DFT results

| Crystal | Space group | System | Method | Remark | Result |
|---|---|---|---|---|---|
| (100)-oriented MgRuGa surface | No. 38 | 10.5 Å film | r²SCAN | - | WF 4.3 eV |
| (100)-oriented Pt8In surface | No. 139 | 8.4 Å film | HSE12s | - | density of states N(E) averaged over approximately E_F ± 0.2 eV 0.828 states/eV per atom |
| AlN | P42/mnm | In substituting for Al, 1 in 32 | GGA-PBEsol | - | substitution energy 3.5 eV |
| Ga4P2SbAs | Pm | - | HSE03 | doubtful: it includes the strain energy of another functional's geometry | mixing enthalpy with respect to Pmc21 Ga2PSb and Pmc21 Ga2PAs 15.04 meV/atom |
| GdCuGa3 | No. 107 | - | PBEsol+U | - | calculated bandgap energy 0.0 eV |
| Mg2HgZn3S6 | Cm | - | evGW0@r²SCAN | - | calculated widest gap in the density of states around E_F 3.041 eV; calculated HOMO-LUMO energy gap ΔE_HL 3.041 eV |
| MnCl4 | No. 15 | neutral Mn vacancy, 30-atom cell | DD-RSH-CAM | doubtful | calculated widest gap in the density of states around E_F 0.999 eV |
| ordered LaP0.25Sb0.75 | No. 65 | - | BLYP | - | density of states N(E) averaged over approximately E_F ± 0.4 eV 0.181 states/eV per atom |